First-principles data

With RPBE + transition-state theory with a kT/h prefactor, we obtain for a Si dangling bond (backed by two Si and one O) near the interface of SiO2 on Si(001) (1.2 Å into the Si from interface 1, total charge 0, reaction: Si-H + H2O → Si-OH + H2) (remark: one path at one site in one model; not checked against measurements) a log10 of the zero-point-energy-corrected forward reaction frequency in Hz (s⁻¹) at 125 °C of -4.1 and a log10 of the zero-point-energy-corrected forward reaction frequency in Hz (s⁻¹) at 400 °C of 3.1. With r2SCAN+rVV10 + transition-state theory with a kT/h prefactor, we obtain for trivalent Si center back-bonded to two Si atoms and one O atom near the Si(001)/Al$_{2}$O$_{3}$ interface (0.6 Å into the Si from interface 2, the lower (001) face of Si against Al2O3, total charge 0, reaction: Si• + H2O → Si-OH + H) (remark: one path at one site in one model; a route with other bond changes is lower; the released atom ends up bonded, not free; not checked against measurements) a log10 of the zero-point-energy-corrected forward reaction frequency in Hz (s⁻¹) at 125 °C of -4.1 and a log10 of the zero-point-energy-corrected forward reaction frequency in Hz (s⁻¹) at 400 °C of 3.1. Calculations on an O vacancy near the interface of SiO$_{2}$ on the (0001) and (000-1) faces of 4H-SiC (0.4 Å into the amorphous SiO2 from interface 2, the C face, (000-1), of 4H-SiC against SiO2, total charge +1, reaction: among the atoms of Si-H-C, a step that breaks C-H and forms C-Si and O-H) with r2SCAN + transition-state theory with a kT/h prefactor (remark: one path at one site in one model; a more direct path may be much lower; more than one step, with one saddle converged; not checked against measurements) yield a log10 of the zero-point-energy-corrected forward reaction frequency in Hz (s⁻¹) at 125 °C of -6.5 and a log10 of the zero-point-energy-corrected forward reaction frequency in Hz (s⁻¹) at 400 °C of 1.6. Calculations on a near-interface Si dangling bond with one Ge and two Si back-bonds at SiO$_{2}$-covered Si$_{0.5}$Ge$_{0.5}$(001) strained to Si (0.8 Å into the Si0.5Ge0.5 from interface 2, total charge 0, reaction: Si• + H2 → Si-H + H) with LC-ωPBE + transition-state theory with a kT/h prefactor (remark: one path at one site in one model; the released atom ends up bonded, not free; the same calculation in HSE06 missed its lab check) yield a log10 of the zero-point-energy-corrected forward reaction frequency in Hz (s⁻¹) at 125 °C of 0.1 and a log10 of the zero-point-energy-corrected forward reaction frequency in Hz (s⁻¹) at 400 °C of 5.5. Calculations on a Si dangling bond (backed by two Si and one Ge, a model of the Pb1 centre) near the interface of SiO2 on Si0.75Ge0.25(001) strained to Si (1.0 Å into the Si0.75Ge0.25 from interface 1, total charge 0, reaction: Si• + HCl → Si-Cl + H) with RPBE + transition-state theory with a kT/h prefactor (remark: one path at one site in one model; a route with other bond changes is lower; not checked against measurements) yield a log10 of the zero-point-energy-corrected forward reaction frequency in Hz (s⁻¹) at 125 °C of -7.1, a log10 of the zero-point-energy-corrected forward reaction frequency in Hz (s⁻¹) at 400 °C of 1.3, a log10(k$_{rev}$/s⁻¹) with zero-point energy correction at 125 °C of 9.1 and a log10(k$_{rev}$/s⁻¹) with zero-point energy correction at 400 °C of 10.9. Calculations on V_N defect in the interface region of Si$_{2}$N$_{2}$O on Si(001) (1.4 Å into the amorphous Si2N2O from interface 1, total charge +2, reaction: H in the N vacancy → the vacancy + H on a nearby anion) with r2SCAN + transition-state theory with a kT/h prefactor (remark: one path at one site in one model; not checked against measurements) yield a log10 of the zero-point-energy-corrected forward reaction frequency in Hz (s⁻¹) at 125 °C of -4.7 and a log10 of the zero-point-energy-corrected forward reaction frequency in Hz (s⁻¹) at 400 °C of 2.7. Calculations on a gallium dangling bond back-bonded to three nitrogen atoms near the interface of Al$_{2}$O$_{3}$ with the (0001) surface of Al$_{0.25}$Ga$_{0.75}$N (0.9 Å into the Al0.25Ga0.75N from interface 1, the Ga face, (0001), of Al0.25Ga0.75N against Al2O3, total charge 0, reaction: Ga• + H2 → Ga-H + H) with r2SCAN + transition-state theory with a kT/h prefactor (remark: one path at one site in one model; not checked against measurements) yield a log10 of the zero-point-energy-corrected forward reaction frequency in Hz (s⁻¹) at 125 °C of 6.9 and a log10 of the zero-point-energy-corrected forward reaction frequency in Hz (s⁻¹) at 400 °C of 9.6. With r2SCAN + transition-state theory with a kT/h prefactor, we obtain for ordinary oxygen site in the vicinity of the interface of amorphous HfO$_{2}$ on amorphous InGa$_{3}$Zn$_{2}$O$_{8}$ (0.9 Å into the amorphous HfO2 from interface 2, total charge +1, reaction: O-H → H on another O, sought towards the channel's middle) (remark: one path at one site in one model; the reactants have a lower arrangement; not checked against measurements) a log10 of the zero-point-energy-corrected forward reaction frequency in Hz (s⁻¹) at 125 °C of 8.5 and a log10 of the zero-point-energy-corrected forward reaction frequency in Hz (s⁻¹) at 400 °C of 10.5. With r2SCAN+rVV10 + transition-state theory with a kT/h prefactor, we obtain for a Ge dangling bond (backed by three Ge) near the interface of Al2O3 on Ge(001) (0.6 Å into the Ge from interface 2, the lower (001) face of Ge against Al2O3, total charge 0, reaction: Ge• + H2 → Ge-H + H) (remark: one path at one site in one model; the released atom ends up bonded, not free; an end point may not be fully relaxed; not checked against measurements) a log10 of the zero-point-energy-corrected forward reaction frequency in Hz (s⁻¹) at 125 °C of -2.5 and a log10 of the zero-point-energy-corrected forward reaction frequency in Hz (s⁻¹) at 400 °C of 4.0. Calculations on a vacant O site near the interface of amorphous Al$_{2}$O$_{3}$ on bixbyite-phase In$_{2}$O$_{3}$(001) (2.4 Å into the bixbyite In2O3 from interface 1, total charge 0, reaction: the O vacancy + H2 → 2 H on its cations) with r2SCAN + transition-state theory with a kT/h prefactor (remark: one path at one site in one model; not checked against measurements) yield a log10 of the zero-point-energy-corrected forward reaction frequency in Hz (s⁻¹) at 125 °C of 10.0 and a log10 of the zero-point-energy-corrected forward reaction frequency in Hz (s⁻¹) at 400 °C of 11.4. With HSE06 + transition-state theory with a kT/h prefactor, we obtain for trivalent Ge center back-bonded to two Ge atoms and one O atom near the Ge(001)/GeO$_{2}$ interface (0.9 Å into the Ge from interface 1, total charge 0, reaction: Ge-H → bare Ge + H on a nearby anion) (remark: one path at one site in one model; not checked against measurements) a log10 of the zero-point-energy-corrected forward reaction frequency in Hz (s⁻¹) at 125 °C of 3.4 and a log10 of the zero-point-energy-corrected forward reaction frequency in Hz (s⁻¹) at 400 °C of 7.5. Calculations on a regular O atom near the interface of amorphous Al2O3 on ZnO(11-20) (2.3 Å into the amorphous Al2O3 from interface 2, total charge +1, reaction: O-H → H on another O, sought towards the channel's middle) with HISS + transition-state theory with a kT/h prefactor (remark: one path at one site in one model; an end point may not be fully relaxed; not checked against measurements) yield a log10 of the zero-point-energy-corrected forward reaction frequency in Hz (s⁻¹) at 125 °C of 7.2, a log10 of the zero-point-energy-corrected forward reaction frequency in Hz (s⁻¹) at 400 °C of 9.7, a log10(k$_{rev}$/s⁻¹) with zero-point energy correction at 125 °C of 6.1 and a log10(k$_{rev}$/s⁻¹) with zero-point energy correction at 400 °C of 9.1. With RPBE + transition-state theory with a kT/h prefactor, we obtain for a Si DB (back bonds: 2 Ge, 1 O) near the HfO$_{2}$/SiO$_{2}$/Si$_{0.75}$Ge$_{0.25}$(001) interface (Si$_{0.75}$Ge$_{0.25}$ pseudomorphic to Si) (0.4 Å into the Si0.75Ge0.25 from interface 4, the lower (001) face of Si0.75Ge0.25 against SiO2, total charge 0, reaction: Si-H + HF → Si-F + H2) (remark: one path at one site in one model; not checked against measurements) a log10 of the zero-point-energy-corrected forward reaction frequency in Hz (s⁻¹) at 125 °C of -6.7 and a log10 of the zero-point-energy-corrected forward reaction frequency in Hz (s⁻¹) at 400 °C of 1.5. With r2SCAN + transition-state theory with a kT/h prefactor, we obtain for the •Si≡N3 defect near the interface of Si$_{3}$N$_{4}$ on polar-face Al$_{0.25}$Ga$_{0.75}$N (5.1 Å into the amorphous Si3N4 from interface 2, the N face, (000-1), of Al0.25Ga0.75N against Si3N4, total charge 0, reaction: Si-H + HF → Si-F + H2) (remark: one path at one site in one model; not checked against measurements) a log10 of the zero-point-energy-corrected forward reaction frequency in Hz (s⁻¹) at 125 °C of -6.7, a log10 of the zero-point-energy-corrected forward reaction frequency in Hz (s⁻¹) at 400 °C of 1.5, a log10(k$_{rev}$/s⁻¹) with zero-point energy correction at 125 °C of 5.1 and a log10(k$_{rev}$/s⁻¹) with zero-point energy correction at 400 °C of 8.5. Calculations on a Si dangling bond (backed by two Si and one O) near the interface of Hf0.5Zr0.5O2/SiO2 on Si(001) (0.5 Å into the Si from interface 4, the lower (001) face of Si against SiO2, total charge 0, reaction: Si• + H2 → Si-H + H) with r2SCAN+rVV10 + transition-state theory with a kT/h prefactor (remark: one path at one site in one model; the released atom ends up bonded, not free; the same calculation in HSE06 missed its lab check) yield a log10 of the zero-point-energy-corrected forward reaction frequency in Hz (s⁻¹) at 125 °C of 1.1, a log10 of the zero-point-energy-corrected forward reaction frequency in Hz (s⁻¹) at 400 °C of 6.1, a log10(k$_{rev}$/s⁻¹) with zero-point energy correction at 125 °C of -2.4 and a log10(k$_{rev}$/s⁻¹) with zero-point energy correction at 400 °C of 4.1. Calculations on regular Si–O bond near the interface between amorphous InGaZnO$_{4}$ and amorphous SiO$_{2}$ on top of it (0.4 Å into the amorphous InGaZnO4 from interface 1, total charge 0, reaction: among the atoms of Si-O + a free H atom, a step that breaks In-O, In-O and Zn-O and forms In-O, Zn-O, Zn-O and O-H) with HSE06 + transition-state theory with a kT/h prefactor (remark: one path at one site in one model; a more direct path may be much lower; not checked against measurements) yield a log10 of the zero-point-energy-corrected forward reaction frequency in Hz (s⁻¹) at 125 °C of 9.9 and a log10 of the zero-point-energy-corrected forward reaction frequency in Hz (s⁻¹) at 400 °C of 11.4.